Simulation summary

With ωB97M(2)//PBE0-D3(BJ), we obtain for the gas-phase reaction Zn(dmap)2 → Zn(dmap) + dmap (dmap: 1-dimethylamino-2-propoxo) (remark: not checked against measurements) a bond-breaking enthalpy at 298 K of 425.0 kJ mol⁻¹.

Calculations on an In dangling bond (backed by two P and one O) near the interface of Al2O3 on In-terminated InP(001) (0.3 Å into the InP from interface 2, the lower cation-terminated (001) face of InP against Al2O3) with HISS (remark: one site in one model; one charge is only metastable; the same calculation in HSE06 failed its lab check on Si and SiC) yield a thermodynamic charge-state transition energy (0/-1) from the valence band top of InP of 1.92 eV.

Calculations on the reaction O-H* + Ru(tmm)(CO)3 → O-Ru(CO)3(tmm·H)* (Ru(tmm)(CO)3 = tricarbonyl(trimethylenemethane)ruthenium) at a full inhibitor layer of pyridine (bound by pyridine + H* → C5H6N*; 1.4 per nm²) on amorphous TiO2 surface with an OH density of 4.1 nm⁻² (1.46 nm² periodic slab model) with optB88-vdW//r2SCAN+rVV10 (remark: not checked against measurements; a higher saddle may lie on the way; an unconfirmed saddle; one patch of a glass that a learned potential made; the reference layer relaxed to a lower form) yield an apparent activation energy relative to the separated reactants of 0.14 eV, an energy barrier with respect to the adsorbed state of 1.00 eV and an inhibitor-induced shift in transition-state energy (inhibited minus uninhibited surface, each at its best site) of 0.04 eV.

With r2SCAN, we obtain for a Ga atom (bonded to 4 O; 3.73 Å from the defect) at an O vacancy holding one H (charge -1; as H on metal; the missing O was bonded to 2 In, 1 Ga and 1 Zn; nearest metals Ga at 1.7 Å, Zn at 2.6 Å, In at 2.6 Å, In at 3.0 Å and Zn at 3.4 Å) in InGaZnO4 in a low-density amorphous state at 4.75 g/cm³ (remark: not checked against measurements; a learned potential made the glass; it may ionize in a larger cell; metals trap two of the electrons, and in HSE06 such forms are almost never as stable as charge +1; includes a lasting rearrangement of the glass; without the cell's charged background, about 0.2 eV higher per unit of positive charge; with the core hole its sign may differ) an initial-state contribution to the Ga 1s binding energy shift from the average over Ga atoms in the defect-free film of -0.33 eV and a change in the atom's initial-state Ga 1s binding energy on introducing the defect of -0.43 eV.

With harmonic transition-state theory on optB88-vdW//rev-vdW-DF2, we obtain for the reaction Mo((CH3)3CN)2Cl2* + Al(CH3)2* → Mo((CH3)3CN)2Cl* + Al(CH3)2Cl* on Mo(110) (remark: the same calculation in rev-vdW-DF2 missed its lab check on barriers; a lower path, on which other bonds change too, may exist; the barrier may be far too high, as the path may not begin at the reactant's lowest pose; further bonds break past the saddle) a log10 k_fwd (s⁻¹ per site, unit coverages) at 200 °C of 5.7, a log10 k_fwd (s⁻¹ per site, unit coverages) at 300 °C of 6.9, a log10 k_fwd (s⁻¹ per site, unit coverages) at 400 °C of 7.7 and a log10 of the reverse rate coefficient in s⁻¹ per surface site at 300 °C, for unit coverages of the reacting species of 10.1.

With HSE06, we obtain for an O vacancy near the interface of amorphous ZrO2 on amorphous Al2O3 (5.6 Å into the amorphous ZrO2 from interface 2, at a site bonded to 3 Zr) (remark: one site in one model; a nearby site is lower; a lower state of another sort isn't counted; the defect moves or rebonds away from this site; includes a wider rearrangement of the stack; not converged with the cell's size; a lower structure may be missing; this method missed its lab check; includes rebonding) an optical (vertical) transition level ε_opt(+2→+1) with respect to the valence band maximum of amorphous ZrO2 of 4.99 eV, an ionic relaxation energy in charge state +1 after a vertical transition from charge state +2 of 1.88 eV, an optical (vertical) transition level ε_opt(+1→+2) with respect to the valence band maximum of amorphous ZrO2 of 2.32 eV, an ionic relaxation energy in charge state +2 after a vertical transition from charge state +1 of 0.79 eV and a ΔQ between the relaxed geometries of charge states +2 and +1 of 23.9 amu^½ Å.

Calculations on a substrate-free SnO2 film (tetragonal rutile, P42/mnm) with (101) orientation and 7 layers of cations (no adsorbates) with one-shot HSE06 on r2SCAN+rVV10 orbitals and geometries (remark: not checked against measurements) yield a surface energy σ (mean of both faces) of 1.64 J/m2 and an energy relative to bulk rutile (P42/mnm) of 397.6 meV per cation.

With PBE0-D3(BJ)//ωB97X-D3(BJ), we obtain for the gas-phase dissociative ionization e⁻ + Hf(NMe2)2(OH)2 → Hf(NMe2)2(OH)⁺ + OH + 2 e⁻ (remark: not checked against measurements) a 0 K thermochemical limit for the reaction of 11.10 eV.

With r2SCAN + transition-state theory with a kT/h prefactor, we obtain for an N dangling bond (backed by two Ga and one Al) near the interface of Si3N4 on the polar faces of Al0.25Ga0.75N (0.9 Å into the Al0.25Ga0.75N from interface 2, the N face, (000-1), of Al0.25Ga0.75N against Si3N4, total charge 0, reaction: N• + H2 → N-H + H) (remark: one path at one site in one model; the released atom ends up bonded, not free; not checked against measurements) a log10(kf/s⁻¹) with zero-point energy correction at 125 °C of 10.7, a log10(kf/s⁻¹) with zero-point energy correction at 400 °C of 11.9, a log10 of the ZPE-corrected reverse rate constant in s⁻¹ at 125 °C of 4.9 and a log10 of the ZPE-corrected reverse rate constant in s⁻¹ at 400 °C of 8.4.

With CCSD(T)//ωB97X-D3(BJ), we obtain for the gas-phase dissociative ionization e⁻ + EtCHO → CH3CHCHO + H⁺ + 2 e⁻ (parent molecule: propanal) a 0 K thermochemical limit for the reaction of 17.44 eV.

With transition-state theory on rev-vdW-DF2//r2SCAN+rVV10, we obtain for the reaction 2 SiC4H11O3* → SiC4H10O3* + C4H10 + SiH2O3* at a full inhibitor layer of butyltrihydroxysilane (bound by Si(nBu)(OH)3 → SiC4H11O3* + ½ H2; 5.4 per nm²) on bare W(110) (1.48 nm² cell) (remark: r2SCAN+rVV10 missed its lab check on layers' densities and losses; other bonds change too) an Arrhenius activation energy for the forward reaction (250 °C) of 2.13 eV and a decadic logarithm of the rate constant for the forward step in s⁻¹ at 250 °C of -6.6.

Calculations on the gas-phase dissociative electron attachment e⁻ + HfF3(NMe2) → HfF3⁻ + NMe2 with CCSD(T)//ωB97X-D3(BJ) (remark: not checked against measurements) yield a 0 K thermochemical limit for the reaction of 2.84 eV.

Calculations on the Si-terminated ZrSi2(021) slab with B substituted at one Si site 5.6 Å below the surface (axes c < a < b) with rev-vdW-DF2 (remark: this method missed its lab check on pure metals) yield a substitution energy of B for Si (B referenced to gas-phase BH3 minus 3/2 H2, Si to solid Si) of -0.46 eV.

With scalar-relativistic ωB97M-V, we obtain for an isolated neutral Ga–Bi atom pair (lowest electronic state found, relative to the separated-atom limit) (remark: not checked against measurements; lacks spin-orbit coupling, which matters here) an energy relative to the separated atoms at R = 1.1 Å of 134.5 eV, an energy relative to the separated atoms at R = 1.2 Å of 85.09 eV, an energy relative to the separated atoms at R = 1.3 Å of 54.43 eV, an energy relative to the separated atoms at R = 1.4 Å of 35.01 eV, an energy relative to the separated atoms at R = 1.5 Å of 22.47 eV and an energy relative to the separated atoms at R = 1.6 Å of 14.27 eV.

With ωB97M-V//ωB97X-D3(BJ), we obtain for MoF3Cl → MoF2Cl + F (gas phase) (remark: not checked against measurements) a BDE at 0 K of 4.54 eV.

With optB88-vdW//rev-vdW-DF2, we obtain for iPr-dad adsorbed on Ni-terminated δ-Ni2Si(100) (axes b < a < c) (iPr-dad: 1,4-diisopropyl-1,4-diazabutadiene) (remark: the same calculation in rev-vdW-DF2 missed its lab check on binding energies) a G_ads (harmonic), 10 Pa, 200 °C of -1.06 eV, a G_ads (harmonic), 10 Pa, 300 °C of -0.74 eV and a G_ads (harmonic), 10 Pa, 400 °C of -0.42 eV.